Calculated properties

N on Si's site with added H near the interface of pseudomorphic Si0.75Ge0.25 on Si(001), 3.1 Å into the Si0.75Ge0.25 from interface 1 by HISS (remark: one site in one model; shallow levels aren't counted) → stable charge across the gap of Si0.75Ge0.25 0.00 e